{"compound": "PtTa7", "space_group": "I4/mmm, #139", "system": "uniaxial [100] strain of -1.5%, laterally clamped", "method": "WC", "density of electronic states g(E) within roughly 0.2 eV on either side of the Fermi level [states/eV per atom]": 0.692}